DFT results

monoclinic HfO<sub>2</sub> (P2<sub>1</sub>/c, no. 14), substitutional aluminum impurity at the hafnium site paired with a substitutional strontium impurity at the hafnium site (Al<sub>Hf</sub>–Sr<sub>Hf</sub>) by DFT (r2SCAN) (remark: the host may rearrange around Al_Hf–Sr_Hf(0); the host may rearrange around Sr_Hf(0)) → E<sub>b</sub> (> 0 is attractive) for Al<sub>Hf</sub><sup>0</sup> + Sr<sub>Hf</sub><sup>0</sup> → (Al<sub>Hf</sub>–Sr<sub>Hf</sub>)<sup>0</sup> 1.63 eV
α-Al<sub>2</sub>O<sub>3</sub>, substitutional germanium impurity at the aluminum site paired with a substitutional zirconium impurity at the aluminum site (Ge<sub>Al</sub>–Zr<sub>Al</sub>) by hybrid DFT (HSE06) → E<sub>b</sub> (> 0 is attractive) for Fermi energy at the valence band edge -0.36 eV, E<sub>b</sub> (> 0 is attractive) for Fermi energy at mid-gap -0.36 eV, E<sub>b</sub> (> 0 is attractive) for neutral pair from neutral constituents 2.37 eV
monoclinic ZrO2 (P21/c), Mg on Zr's site next to Ta on Zr's site by hybrid DFT (HSE06) → E<sub>b</sub> (> 0 is attractive) for Fermi energy at mid-gap 0.51 eV, E<sub>b</sub> (> 0 is attractive) for Fermi energy at the conduction band edge 0.11 eV, E<sub>b</sub> (> 0 is attractive) for neutral pair from neutral constituents 3.21 eV
Si, bismuth at a substitutional site paired with selenium at a substitutional site (Bi<sub>Si</sub>–Se<sub>Si</sub>) by DFT (r2SCAN) → E<sub>b</sub> (> 0 is attractive) for Bi<sub>Si</sub><sup>+</sup> + Se<sub>Si</sub><sup>0</sup> → (Bi<sub>Si</sub>–Se<sub>Si</sub>)<sup>+</sup> 0.78 eV